The point defect Sb_Al in α-Al2O3 (charge state -2, off-center Sb, phonon-carrier scattering neglected, directionally averaged) was studied in r2SCAN + T-matrix and Boltzmann transport (remark: this method missed its lab check on dopants that give free carriers; the defect's scattering is probably a little low; may not be converged in the phonon mesh; the change in the bonds probably reaches beyond the atoms calculated), where its threshold defect concentration (lowering the lattice thermal conductivity at 300 K by 10%) equals 1.1e+19 cm⁻³ and its threshold defect concentration (lowering the lattice thermal conductivity at 300 K by 50%) equals 1.7e+20 cm⁻³.
A surface Si atom (bonded to 4 O, and to O of the adsorbate; 1.5 Å below the adsorbate-free surface's top heavy atom) beside intact adsorbed acetylacetone (enol) on dehydrated amorphous SiO2 with strained, exposed Si sites and 1.4 free OH/nm² (coverage = 0.69/nm2) was studied in r2SCAN ΔSCF on r2SCAN+rVV10 geometries (remark: its lab check passed, but had no case like this; one small patch, and a learned potential made the glass; the surface is metastable, as it has a lower form; at best metastable, as a reacted form is lower), where its core-level Si 2p3/2 binding energy (from the vacuum level of the adsorbate-free surface, calibrated to one measured line) equals 109.35 eV, its core-level Si 2p3/2 binding-energy shift (relative to the substrate's own line) equals 0.53 eV, its initial-state part of the Si 2p3/2 shift (relative to the substrate's own line) equals 0.79 eV and its final-state (screening) part of the Si 2p3/2 shift (relative to the substrate's own line) equals -0.26 eV.
The point defect H_N in Al7BN8 (Cm, no. 8) (ordered alloy, 2a site coordinated by 1 B and 3 Al at an average distance of 1.83 Å) was studied in G0W0 from r2SCAN + r2SCAN relaxation energies (remark: a charge may not be stable; the carriers may be the host's own; the host's gap may be too narrow; not converged with the cell's size; not checked against measurements), where its transition level above valence band (-1/-2) equals 5.18 eV.
CHCC surface species on a CoSi2(111) slab with silicon termination was studied in rev-vdW-DF2, where its shortest bond from adsorbate C to surface Si equals 1.84 Å, its shortest bond from adsorbate C to surface Co equals 2.05 Å, its longest C-C bond length within the adsorbate equals 1.51 Å and its C-H bond length within the adsorbate equals 1.09 Å.
Within ωB97M-V/C-PCM//B3LYP-D4, hydrolytic cleavage of the indium–antimony bond of the InSb model compound In(OH)2(H2O)-SbH2 by H3O⁺ in aqueous acid (hydrolytic pathway, 1 M etchant, 3 added explicit waters) (remark: this method missed its lab check; includes the metal's uptake of water; the metal may hold too few waters) is found to have a Gibbs energy of the reactant complex relative to the separated reactants (25 °C) of -36.6 kJ/mol, a Gibbs energy of the first transition state relative to the separated reactants (3 H transfers, 25 °C) of 90.5 kJ/mol, a Gibbs energy of the intermediate relative to the separated reactants (with the bond whole and no new group other than water on the metal, 25 °C) of 57.1 kJ/mol, a Gibbs energy of the second transition state relative to the separated reactants (In-Sb breaks, 25 °C) of 74.7 kJ/mol and a Gibbs energy of the product complex relative to the separated reactants (25 °C) of 47.3 kJ/mol.
Within harmonic transition-state theory on optB88-vdW//rev-vdW-DF2, the reaction Mo(CH2CHCH2)Cp(CO)2* + H* → MoCp(CO)2* + CH3CHCH2* on Mo(110) precovered with 11.4 H per nm² (surface cell area 1.75 nm²) (remark: the same calculation in rev-vdW-DF2 missed its lab check on clean surfaces' barriers; an adsorbed state may be short-lived; the path may rise further; only an estimate, as no saddle converged; may be too fast, as any rise to the separated fragments isn't counted) is found to have a log10 of the forward rate constant in s⁻¹ (200 °C, per site at unit coverages) of -10.6, a log10 of the forward rate constant in s⁻¹ (300 °C, per site at unit coverages) of -6.2 and a log10 of the forward rate constant in s⁻¹ (400 °C, per site at unit coverages) of -3.0.
An ordered alloy with Be substituting for 1 of 16 Si atoms in Si (Fd-3m, no. 227) (neutral Si15Be supercell, space group F-43m, (111)[11-2] shear, all other stress components relaxed) was studied in r2SCAN, where its distance between the Si-Be neighbours that the load stretches most (at 17.5% shear strain) equals 2.268 Å, its distance between the Si-Be neighbours that the load stretches most (at 21% shear strain) equals 2.279 Å, its distance between the Si-Be neighbours that the load stretches most (at 24.5% shear strain) equals 2.297 Å, its distance between the Si-Be neighbours that the load stretches most (at 28% shear strain) equals 2.319 Å, its distance between the Si-Be neighbours that the load stretches most (at 31.5% shear strain) equals 2.345 Å and its distance between the Si-Be neighbours that the load stretches most (at 35% shear strain) equals 2.371 Å.
Within rev-vdW-DF2, the surface reaction P2* → 2 P* over the Al-terminated (110) plane of Al3Ti is found to have a P-P distance in the transition state (breaking bond) of 2.91 Å, a magnitude of the transition state's imaginary frequency (rigid slab) of 101 cm-1, a net Bader charge on the adsorbate in the transition state of -3.17 e and a zero-point correction to the forward barrier of -0.02 eV.
The point defect Pt_Ga in wurtzite GaN (P6_3mc, no. 186) (charge 0, spin 3/2, about C3v symmetry, nucleus: N with 3 Ga at 1.93 to 1.94 Å and 1 Pt at 2.10 Å, 2.1 Å from the atom with the most spin, mean of 4 alike) was studied in r2SCAN on HSE06 geometries (remark: in a test radical the isotropic part was over 25% off the all-electron value), where its isotropic ¹⁴N hyperfine coupling a equals 13.1 MHz and its axial ¹⁴N hyperfine coupling b (A∥ = a + 2b) equals 3.23 MHz.
w-GaN:Sc with Sc at 33.3% of cation sites, filling adjacent (0001) cation layers successively (stress-free conditions, Ga32Sc16N48 computational cell, 48 formula units reversing polarization by the lowest-barrier unconstrained path located) was studied in r2SCAN+rVV10, where its volume per cation site (at the transition state) equals 25.05 Å³, its c/a ratio (at the transition state) equals 1.615 and its calculated band gap (at the transition state) equals 2.5 eV.
Within PBE0-D3(BJ)//ωB97X-D3(BJ), the gas-phase dissociative ionization e⁻ + C6F5 → C6F4 (SMILES Fc1c#cc(F)c(F)c1F) + F⁺ + 2 e⁻ (parent molecule: pentafluorophenyl radical) (remark: not checked against measurements) is found to have a thermochemical threshold energy at 0 K of 21.51 eV.
NNb (Fm-3m, no. 225) (tensile loading in the [100] direction, uniaxial stress state) was studied in r2SCAN (remark: in r2SCAN the structure is unstable, or nearly so, even before it's strained), where its strain energy (at 1% tensile strain) equals 2.1 meV/atom, its strain energy (at 2.5% tensile strain) equals 11.9 meV/atom, its strain energy (at 5% tensile strain) equals 41.7 meV/atom, its strain energy (at 7.5% tensile strain) equals 82.3 meV/atom, its strain energy (at 10% tensile strain) equals 128.4 meV/atom and its strain energy (at 12.5% tensile strain) equals 176.9 meV/atom.
Within ωB97M-V//ωB97X-D3(BJ), the reaction Ga(OSiH3)(g) → Ga(g) + SiH3O(g) (remark: not checked against measurements) is found to have a bond dissociation energy at 0 K of 4.98 eV.
Within r2SCAN, an O atom (bonded to 3 Ga; 3.69 Å from the defect) (the lower in shift of 2 such) at interstitial H (charge -1; as H on metal; nearest metals Ga at 1.5 Å, Ga at 2.9 Å, Ga at 2.9 Å, Ga at 3.0 Å and Ga at 3.3 Å) in amorphous Ga2O3 (remark: not checked against measurements; a learned potential made the glass; usually not the lowest form at this charge; without the cell's charged background, about 0.2 eV higher per unit of positive charge; with the core hole its sign may differ) is found to have an initial-state O 1s binding-energy shift (relative to its element's mean in the defect-free film) of -0.09 eV and an initial-state O 1s binding-energy shift (relative to the same atom without the defect) of 0.07 eV.
Within rev-vdW-DF2//r2SCAN+rVV10, the etch step *AlH + *H → AlH2(g) (the Al is an adatom, and takes H from the terrace) on Al(111) with a terrace H coverage of 8.2 nm⁻² (1.10 nm² surface cell) (remark: not checked against measurements; the open-shell product is less sure) is found to have a reaction energy (to the separated products) of 1.56 eV, a desorption energy of the gaseous product of 1.90 eV and a desorption energy of the gaseous product (from its lowest adsorbed form found) of 2.04 eV.
Within r2SCAN + one-dimensional multiphonon theory with HSE06 coupling, Sn on Si's site in Si2N2O (Cmc21) (net spin 1 μB at charge -1 and 0 μB at charge -2) (remark: one charge is never the lowest (negative U); one vibration describes it poorly; such values missed their lab check badly, and real capture can be far faster) is found to have a direct multiphonon capture cross-section at 300 K (electron capture at charge -1) of 8.1e-18 cm².
Within HSE06-D3(BJ)//r2SCAN+rVV10, the ligand transfer O* + COCl2 → O-COCl* + Cl*, which hands Cl to a top Hf atom (originally bonded to 5 O) on bare amorphous HfO2 (1.19 nm² cell) (remark: not checked against measurements; one patch of a glass that a learned potential made) is found to have an adsorption energy before reaction (negative if bound) of -1.10 eV, a reaction energy (from the separated reactants to the product) of -3.41 eV and a reaction energy (from the separated reactants to the product, at the best site found) of -3.97 eV.
Within HISS, an O vacancy with added F near the interface of amorphous SiO2 on amorphous InGaZnO4 (model 2) (3.2 Å into the amorphous InGaZnO4 from interface 1) (remark: one site in one model; includes a wider rearrangement of the stack; not checked against measurements) is found to have a binding energy (positive if bound) relative to a free F atom (charge +1 before and after) of 6.82 eV and a binding energy (positive if bound) relative to a free F atom (Fermi level at the CBM of amorphous InGaZnO4) of 5.91 eV.
the gas-phase addition of H2 to WOCl4 to form WH(OH)Cl4 was studied in transition-state theory with Eckart tunneling on ωB97M-V//ωB97X-D3(BJ) (remark: not checked against measurements; may be far slower at low pressure), where its log10 of the rate constant in cm³ molecule⁻¹ s⁻¹ (100 °C, high-pressure limit) equals -39.2, its log10 of the rate constant in cm³ molecule⁻¹ s⁻¹ (200 °C, high-pressure limit) equals -33.7, its log10 of the rate constant in cm³ molecule⁻¹ s⁻¹ (300 °C, high-pressure limit) equals -29.9 and its log10 of the rate constant in cm³ molecule⁻¹ s⁻¹ (400 °C, high-pressure limit) equals -27.3.
Within LDA, wurtzite AlN with Lu on 33.3% of the cation sites (stress-free, one quasi-random Al32Lu16N48 cell) (remark: the same calculation in r2SCAN+rVV10 missed its lab check) is found to have an electromechanical coupling kt² of 18.5 %.
Within ωB97M-V//ωB97X-D3(BJ), the oxidative addition RhCl(CO)(g) + SiH2Cl2(g) → Rh(SiH2Cl)Cl2(CO)(g) (remark: this method missed its lab check on activation energies; a lower saddle may exist) is found to have a transition-state enthalpy at 298 K (relative to the separated reactants, singlet path, step 1 of 2) of -25.7 kJ/mol.
An O atom (bonded to 3 In and 1 Zn; 3.71 Å from the defect) at interstitial H (charge -1; as H on metal; nearest metals In at 1.8 Å, Zn at 1.9 Å, In at 2.3 Å, Ga at 2.5 Å and Zn at 3.4 Å) in amorphous In-Ga-Zn oxide (In:Ga:Zn = 5:1:3) was studied in r2SCAN (remark: such values missed their lab check; a learned potential made the glass; usually not the lowest form at this charge; the sign means little, as η is near 1), where its quadrupole coupling C_Q of ¹⁷O equals 1.54 MHz and its field-gradient asymmetry η equals 0.94.
the electrode reaction [CoF2(H2O)4]⁺ + e⁻ = [CoF2(H2O)4] in aqueous solution was studied in ωB97M-V/C-PCM//B3LYP-D4 with no outer waters and a literature proton hydration energy (remark: the same calculation in ωB97M-V/SMD missed its lab check), where its standard reduction potential vs SHE equals 2.05 V.
A Zn atom (with a share of the trapped electrons; neighbours O at 1.89, 1.98 and 2.04 Å; nearest metal Ga at 2.38 Å; 3.44 Å from the defect) at an O vacancy holding one H (charge -1; as H on metal; the missing O was bonded to 1 In, 2 Ga and 1 Zn; nearest metals Zn at 1.8 Å, In at 2.2 Å, Ga at 2.4 Å, Ga at 3.1 Å and Zn at 3.4 Å) in amorphous In-Ga-Zn-O (In:Ga:Zn = 1:2:1) was studied in HSE06 on r2SCAN geometries (remark: such values missed their lab check; a learned potential made the glass; it may ionize in a larger cell; metals trap two of the electrons, and in HSE06 such forms are almost never as stable as charge +1), where its quadrupole coupling C_Q of ⁶⁷Zn equals 19.0 MHz and its field-gradient asymmetry η equals 0.50.